First-principles data

monoclinic ordered Cd₀.₂₅Hg₀.₂₅Zn₀.₅Se₀.₆₂₅S₀.₃₇₅ [#6] by GGA-PBEsol → mixing enthalpy with respect to R3m CdHgZn₂S₄ and R3m CdHgZn₂Se₄ 8.185 meV per atom